Simulation summary

We ran DD-PBE0 on HSE06 geometries on the (C_O–C_O) defect complex in ferroelectric orthorhombic HfO2 (charge +1, spin 1/2, on the O site with 4 Hf at a mean 2.18 Å and the O site with 4 Hf at a mean 2.18 Å, about C1 symmetry, nucleus: Hf with 6 O at 1.97 to 2.48 Å and 2 C at 2.27 to 2.29 Å, 2.27 Å from the atom with the most spin) (remark: hardly checked against measurements for such a metal; the electron may be partly the host's own; the orbital term is left out, and may be large; the isotropic part lacks core polarization) and found that its ¹⁷⁷Hf isotropic hyperfine parameter a_iso is -19.6 MHz and its ¹⁷⁷Hf anisotropic hyperfine parameter b (A∥ = a + 2b) is 6.01 MHz.